Simulation summary

| crystal | space group | case | functional | remark | result |
|---|---|---|---|---|---|
| rutile TiO2 with 1 Sb for Ti and 1 N for O in 8 formula units | - | lowest arrangement found, stress-free, space group Imm2, the ideal rutile cell's axes a ≤ b, single domain at 0 K and fixed strain | r²SCAN+rVV10 with PBEsol's Born charges and ε∞ | this method missed its lab check; functionals disagree on how polar it is; undoped rutile TiO2 comes out much too soft | differential permittivity along c averaged over fields from −1 to +1 MV/cm 149; P_ind along c (E = 1 MV/cm) 13.15 μC cm⁻²; energy stored per unit volume in a 1 MV/cm field parallel to c 6.28 J/cm³ |
| gaseous PCl2(NCO) | - | - | PBE0-D3(BJ) | - | P-L bond length (L bound through Cl) 2.050 angstrom; P-L bond length (L bound through N) 1.681 angstrom; intrinsic atomic orbital (IAO) charge of the central P atom 0.85 e; Bader partial charge on the P centre 1.86 e |
| reaction Ti(CH3CH(CH2)CH3)Cl3* + H* → TiCl3* + CH3CH(CH3)CH3* on Al-terminated γ-TiAl(110) | - | - | harmonic transition-state theory on RPBE//rev-vdW-DF2 | a much lower path may exist | log10 of the forward rate coefficient in s⁻¹ per surface site at 200 °C, for unit coverages of the reactants 3.1; log10 of the forward rate coefficient in s⁻¹ per surface site at 300 °C, for unit coverages of the reactants 5.0; log10 of the forward rate coefficient in s⁻¹ per surface site at 400 °C, for unit coverages of the reactants 6.3 |
| interstitial O at the 52.2° Σ75 asymmetric GB in bcc W with (3 -4 0)/(2 -11 10) planes | - | site ranked 2 of 117 from the most stable by a learned potential, 0.66 solute atoms per nm² | PBEsol + Landauer transport | the same calculation in r2SCAN missed its lab check on pure metals' clean boundaries | ΔRA relative to the clean boundary 0.030 fΩ m²; area-specific resistance 1.51 fΩ m²; average probability that an electron coming from the (3 -4 0) grain is reflected 57.1 %; average probability that an electron coming from the (2 -11 10) grain is reflected 57.7 %; area-normalized Landauer conductance 0.3807 ×10¹⁵ S/m² |
| amorphous 2:2:1 indium-gallium-zinc oxide | - | Zn atom (bonded to 4 O at 1.96 to 2.06 Å), defect-free, quenched sample 2 | DFT (r2SCAN) | such values missed their lab check; a learned potential made the glass | ⁶⁷Zn C_Q 13.0 MHz; quadrupolar asymmetry 0.61 |
| lanthanum-doped wurtzite Al0.67Sc0.33N (8.33% of cation sites) | - | stress-free, one quasi-random Al28Sc16La4N48 cell, lowest unconstrained path found for polarization reversal in 48 formula units | DFT (LDA) | not checked against measurements | switching barrier E_b 58.0 meV per formula unit |
| F-43m GaAs host with cadmium incorporated at 3.7% of the gallium lattice positions (8.1×10²⁰ cm⁻³) | - | periodic array of neutral dopants, at the undoped r2SCAN lattice, no spin-orbit coupling | HSE06 on r²SCAN geometries | not checked against measurements | free-hole count per dopant 1; calculated forbidden energy gap of the dopant-free host 1.318 eV |
| gaseous Ga(iPr)3 | - | name: triisopropylgallium | binary-encounter-Bethe (BEB) theory on Hartree-Fock orbitals with an ωB97M-V threshold | not checked against measurements | total electron ionization cross section at 70 eV 27.9 Å²; total electron ionization cross section at 100 eV 27.2 Å²; total electron ionization cross section at 200 eV 21.6 Å²; total electron ionization cross section at 500 eV 12.7 Å²; total electron ionization cross section at 1000 eV 7.79 Å² |
| near-interface dangling-bond defect on a C atom bonded to three Si atoms, in SiO2 on the polar (0001)/(000-1) surfaces of 4H-SiC | - | 0.9 Å into the 4H-SiC from interface 2, the C face, (000-1), of 4H-SiC against SiO2 | hybrid DFT (HSE06) | one site in one model; this method missed its lab check | isotropic C-13 hyperfine coupling of the atom with the most spin at charge state 0 103.5 MHz |
| SiBr2I2* on the Si-terminated hexagonal MoSi2(10-11) surface | - | - | RPBE//rev-vdW-DF2 | the same calculation in rev-vdW-DF2 missed its lab check | adsorption energy E_ads (negative = bound) 0.31 eV; formation energy relative to HBr(g), SiH4(g), HI(g) and H2(g) -2.16 eV |
| rock-salt TiC | Fm-3m | - | hybrid DFT (HSE06) | not checked against measurements | areal ballistic conductance for transport normal to the (001) plane 0.298 ×10¹⁵ S/m²; areal ballistic conductance for transport normal to the (110) plane 0.315 ×10¹⁵ S/m²; areal ballistic conductance for transport normal to the (111) plane 0.328 ×10¹⁵ S/m²; orientation-averaged ballistic conductance per unit area 0.318 ×10¹⁵ S/m² |
| zinc oxide (ZnO) | - | zinc–oxygen divacancy, charge +1, spin 1/2, about C1 symmetry, nucleus: O with 4 Zn at 1.96 to 1.98 Å, 3.02 Å from the atom with the most spin | r²SCAN on HSE06 geometries | in a test radical the isotropic part was over 25% off the all-electron value | isotropic hyperfine parameter a for ¹⁷O -4.22 MHz; anisotropic ¹⁷O hyperfine coupling constant b (A∥ = a + 2b) -6.55 MHz |
| bare Al(111) surface | - | surface Al atom (bonded to 9 Al, and to O of the adsorbate; 0.3 Å above the adsorbate-free surface's top heavy atom) beside intact adsorbed EtOH, coverage 0.91 per nm² | r²SCAN on r²SCAN+rVV10 geometries | - | Al Bader charge (ground state) 0.54 e; q_Bader(Al) with the core hole (hole charge included) -0.70 e |
| bare Mo(110) surface | - | O atom (bonded to H and C, and to Mo of the surface) of intact adsorbed HCOOH, coverage 0.89 per nm² | PBEsol ΔSCF on r²SCAN+rVV10 geometries | not checked against measurements | oxygen 1s binding energy plus the work function of the adsorbate-free surface, relative to the 1s binding energy of oxygen bonded to hydrogen and carbon in HCOOH vapor -2.78 eV |
| gaseous GaH(NEtMe) | - | name: (ethylmethylamido)hydridogallium | PBE0-D3(BJ)//ωB97X-D3(BJ) | not checked against measurements | VIE 7.56 eV; ionization energy (adiabatic) 6.29 eV; EA (vertical) 0.68 eV; AEA 1.26 eV; negative-ion vertical detachment energy 1.60 eV |
| decomposition of surface-bound RuCl(CO) to Ru(CO)* and Cl* on Ru/Si-terminated CsCl-type RuSi (110) | - | - | harmonic transition-state theory on rev-vdW-DF2 | this method missed its lab check on barriers | log10 of the forward rate coefficient in s⁻¹ at 200 °C 3.3; log10 of the forward rate coefficient in s⁻¹ at 300 °C 5.0; log10 of the forward rate coefficient in s⁻¹ at 400 °C 6.2; log10 of the backward rate constant in site⁻¹ s⁻¹ at 300 °C and unit coverages 11.6 |
| wurtzite GaN alloyed with Mg and Zr at 4.17% and 4.17% of the cation sites, respectively | - | stress-free, one quasi-random Ga44Mg2Zr2N48 cell, single domain | DFT (PBEsol) | not checked against measurements | e33 0.93 C/m2; e31 -0.45 C/m2; e15 -0.30 C/m2; e31,f -0.72 C/m2 |
| the reaction cyclo[C(C(CH2)(CH3))CHCHC(CH2)CHCH]* → cyclo[C(C(CH)(CH3))CHCHC(CH2)CHCH]* + H* on Ru(0001) | - | - | harmonic transition-state theory on optB88-vdW//rev-vdW-DF2 | the same calculation in rev-vdW-DF2 missed its lab check on barriers | log10 of the forward rate coefficient in s⁻¹ at 200 °C 8.2; log10 of the forward rate coefficient in s⁻¹ at 300 °C 9.1; log10 of the forward rate coefficient in s⁻¹ at 400 °C 9.7; log10 of the backward rate constant in site⁻¹ s⁻¹ at 300 °C and unit coverages 6.6 |
| surface obtained by adsorbing 5.0 HCl per nm² on bare a-HfO2 | - | 1.20 nm² cell | r²SCAN+rVV10 | a rebuilt layer, which a real surface needn't reach; from a provisional projection; one patch of a glass that a learned potential made | bond-averaged H-O ICOHP for added H atoms with O coordination number 1 -9.11 eV; ICOBI bond index of the H–O bonds, averaged over added H with O coordination number 1 0.75 |
| low-cristobalite SiO2(101) carrying 4.9 single (Q³) SiOH groups per 100 Å² | - | reaction O-Zr(C5H5)(NMe2)2* + H → O-Zr(C5H5)(NMe2)(NMeCH2)* + H2 (hydrogen abstraction by a radical; following O-H* + ZrCp(NMe2)3 → O-Zr(C5H5)(NMe2)2* + HNMe2; the grafted Zr is bonded to one O of the surface), 1.63 nm² cell | HSE06-D3(BJ)//r²SCAN+rVV10 | - | vacuum-referenced LUMO level of the slab after the step and desorption of any gaseous product -1.74 eV |
| bare tetragonal SrTiO3(001), TiO2-ended | - | surface Sr atom (bonded to 12 O; 1.8 Å below the surface's top heavy atom; one of 8 alike) | r²SCAN+rVV10 | the real surface's full reconstruction is left out | length of the shortest strontium–oxygen bond 2.63 angstrom; longest Sr–O bond length 2.96 angstrom |
| surface reaction Al(CH3)3(a) → Al(CH3)2(a) + CH3(a) on Al-terminated θ-CuAl2(001) prefunctionalized with 1.6 acac groups/nm² | - | 1.83 nm² cell, acac: acetylacetonate | rev-vdW-DF2 | this method missed its lab check on clean surfaces' barriers | transition-state energy relative to the gas-phase reactant -0.70 eV |
| PdHf2 | #227 | r2SCAN structure | DFT (r2SCAN) | it has a gap, or nearly one, in some functional, so may be no metal | resistivity–mean free path product, constant-λ approximation 22.9 ×10⁻¹⁶ Ω m² |
| aluminum nitride (AlN) | - | hydrogen at an interstitial site next to a substitutional titanium impurity at the aluminum site, charge 0, Cs symmetry, local vibrational mode: the 3rd highest of 3 | PBEsol at r²SCAN's lattice | - | ω_harm 1226 cm⁻¹ |
| bare TiN(100) | - | C atom (bonded to 3 H and N; one of 8 alike) of intact adsorbed Zr(NMe2)4, coverage 0.86 per nm² | r²SCAN on r²SCAN+rVV10 geometries | the hole is probably overscreened in this small cell | q_Bader(C) with the core hole (hole charge included) -0.81 e; adsorbate Bader electron gain in the core-hole state (overstates charge transfer) 0.63 |
| cubic BAs | F-43m | vacancy of As, in its lowest form at each charge | DD-r²SCAN | the same atoms are lower as another defect; the spin is unsure; not checked against measurements | charge-state transition level (0/-) referenced to the VBM 0.96 eV; pressure coefficient of the (0/-1) charge transition level with respect to the valence band edge -2 meV/GPa; pressure coefficient of the depth of the (0/-1) charge transition level below the conduction band edge -4 meV/GPa |
| V_O defect in the interface region of a-Al2O3 on a-InGaZnO4 | - | 6.6 Å into the amorphous InGaZnO4 from interface 2, total charge +2, reaction: H in the O vacancy + H on a nearby anion → the vacancy + H2 | DFT (r2SCAN) | one path at one site in one model; not checked against measurements | E_a,rev 0.51 eV |
| H-terminated GaN(000-1) | - | reaction H* + H* → H2(g) (recombinative desorption) at two neighbouring top atoms (N-H and N-H), H on three top atoms in four, 1.05 nm² cell | HSE06-D3(BJ)//r²SCAN+rVV10 | not checked against measurements; its electronic state is in doubt | ΔE_r to the adsorbed product state, prior to desorption 5.09 eV; desorption energy of the gaseous product 0.08 eV |
| Co/Si-terminated CoSi(100) with adsorbed SiCl4 | - | - | rev-vdW-DF2 | - | shortest adsorbate-to-substrate Cl–Co bond distance 2.41 angstrom; maximum Cl–Si bond distance in the adsorbate 2.08 angstrom |
| C2H5_ad → CH3CH_ad + H_ad on PtSi (011) (Si-terminated, axes b < a < c) | - | - | r²SCAN+rVV10//rev-vdW-DF2 | the same calculation in rev-vdW-DF2 missed its lab check | activation energy from the adsorbed reactant 1.90 eV |
| polar orthorhombic zirconia | - | gold at an interstitial site | r²SCAN with HSE06 band edges | a lower state may be missing; spin-orbit coupling matters here, and is left out; less sure for a partly filled d or f shell; the carriers may be the host's own; an unsure finite-size correction; a charge may not be stable; the host's gap may be too narrow | charge-state transition level (4+/3+) referenced to the VBM 0.49 eV; charge-state transition level (4+/3+) under the CBM 5.00 eV |
| elementary step COOH* → CO* + OH* on the Mo/N termination of β-Mo2N(001) | - | - | harmonic transition-state theory on RPBE//rev-vdW-DF2 | - | log10 of the forward rate coefficient in s⁻¹ at 200 °C 12.1; log10 of the forward rate coefficient in s⁻¹ at 300 °C 12.3; log10 of the forward rate coefficient in s⁻¹ at 400 °C 12.5; log10 of the backward rate constant in site⁻¹ s⁻¹ at 300 °C and unit coverages 5.5 |